1. amorphous In2O3, In atom (bonded to 5 O; 3.67 Å from the defect) at interstitial H (charge -1; as H on metal; nearest metals In at 1.8 Å, In at 2.0 Å, In at 2.8 Å, In at 3.2 Å and In at 3.3 Å): r2SCAN (remark: not checked against measurements; a learned potential made the glass; usually not the lowest form at this charge; without the cell's charged background, about 0.2 eV higher per unit of positive charge; with the core hole its sign may differ) In 1s binding energy shift without final-state effects, relative to the In average in the defect-free film -0.23 eV, initial-state contribution to the In 1s binding energy shift, referenced to the same atom with no defect present 0.03 eV
2. gas-phase ion-pair formation e⁻ + Rh(NMe2)2 → Rh(NMe2)⁺ + NMe2⁻ + e⁻: B2GP-PLYP-D3(BJ)//ωB97X-D3(BJ) (remark: not checked against measurements; a ground state's spin is unsure) thermochemical reaction threshold ΔE(0 K) 9.19 eV
3. tetragonal tungsten silicide (I4/mmm), C11b structure, uniaxial compression along [001], all other stress components relaxed: r2SCAN (remark: past the first instability in r2SCAN) transverse strain perpendicular to the loading direction and to [100] at 18% compressive strain 5.7 %, transverse strain perpendicular to the loading direction and to [100] at 20% compressive strain 6.7 %, transverse strain perpendicular to the loading direction and to [100] at 22% compressive strain 7.3 %, transverse strain perpendicular to the loading direction and to [100] at 24% compressive strain 8.0 %, transverse strain perpendicular to the loading direction and to [100] at 26% compressive strain 8.9 %, transverse strain perpendicular to the loading direction and to [100] at 28% compressive strain 9.9 %
4. CHCHCHCHC* dissociation to CCHCHCHC* + H* at the (0001) surface of cobalt: harmonic transition-state theory on RPBE//rev-vdW-DF2 log₁₀ of the forward rate constant kf (s⁻¹) at 200 °C 11.5, log₁₀ of the forward rate constant kf (s⁻¹) at 300 °C 11.9, log₁₀ of the forward rate constant kf (s⁻¹) at 400 °C 12.2, log₁₀(k_−1/s⁻¹), reverse step, per site with θ = 1 for each reacting adsorbate, T = 300 °C 5.6
5. the gas-phase dissociative ionization e⁻ + InF3(py) → InF2(py) + F⁺ + 2 e⁻, py: pyridine: r2SCAN-D4//ωB97X-D3(BJ) (remark: not checked against measurements) thermochemical reaction threshold ΔE(0 K) 22.26 eV
6. polar o-HfO2 with 18.8% of the cations replaced by Sc and 4.69% of the O sites left vacant as compensation, zero pressure, one Hf26Sc6O61 SQS: r2SCAN (remark: not checked against measurements; the polar phase is strongly distorted; a more distorted form of the stress-free polar phase is lower) ε∞ (mean) 4.62
7. gas-phase ion-pair formation e⁻ + Nb(NtBu)Cl2 → Nb(NtBu)Cl⁺ + Cl⁻ + e⁻: r2SCAN-D4//ωB97X-D3(BJ) (remark: not checked against measurements) thermochemical reaction threshold ΔE(0 K) 8.19 eV
8. gaseous W(O)H, name: hydridooxotungsten: ωB97M-V//ωB97X-D3(BJ) W 6s weight in the excess-electron MO of the relaxed anion 54 %, W 5d weight in the excess-electron MO of the relaxed anion 32 %, proportion of the added electron's orbital lying outside the occupied shells of the free atoms at the optimized anion geometry 9 %, RMS radius of the excess-electron orbital in the relaxed anion 2.0 Å
9. acid hydrolysis of the Si–N bond in the silicon nitride cluster model Si(NHSiH3)2(NH2)-NH2 by H3O⁺ in aqueous solution, microsolvated by 3 extra waters, 1 mol/L etchant, associative route: PBE0-D3(BJ)/SMD//B3LYP-D4 (remark: this method missed its lab check; in ωB97M-V/SMD it lies below a neighboring minimum, so is no barrier from that side) relative free energy of the second transition structure (H transfer) at 25 °C, with the sum of the isolated reactants set to zero -11.0 kJ/mol
10. H atom transfer from adsorbed CH2OH to the Si-terminated TaSi2(10-12) surface, leaving HCHO*: rev-vdW-DF2 (remark: not checked against measurements; the surface itself rearranges) reaction energy at infinite separation of the adsorbed species -0.61 eV
11. amorphous Si3N4 with 4.3 NH2 and 4.3 NH per nm², reaction N-H* + SiH3(nBu) → N-SiH2(nBu)* + H2 (SiH3(nBu) = butylsilane), 1.16 nm² cell: r2SCAN+rVV10 (remark: its edge-sharing tetrahedra may be unusually reactive; one patch of a glass that a learned potential made; the slab has a lower form) newly formed Si-N bond length in the product 1.72 Å
12. gas-phase electron-impact dissociative ionization CuBr2 + e⁻ → Br⁺ + CuBr + 2e⁻: ωB97M-V//ωB97X-D3(BJ) (remark: not checked against measurements; the double hybrid and the other functionals disagree) thermochemical reaction threshold ΔE(0 K) 13.68 eV